DFT results

Crystal; Symmetry; System; Functional; Result
PtCu4Al2; R3m; -; PET-OMAD-S (machine-learned potential); lowest zone-center optical phonon frequency (negative if imaginary) 50.72 1/cm
zincblende SiGe; -; -1.5% biaxial strain in the (001) plane; GGA-PBE; lowest zone-center optical phonon frequency (negative if imaginary) 406.2 1/cm
AlScCu2O4; P-3m1; -; GGA-PBE; "lowest zone-center optical phonon frequency (negative if imaginary) 56.80 1/cm; average high-frequency dielectric constant 5.714; polarization-averaged long-wavelength refractive index 2.390; birefringence (ne − no) -0.221"
PdFe3; P-6m2; -; PET-OMat-S (machine-learned potential); lowest zone-center optical phonon frequency (negative if imaginary) 105.7 1/cm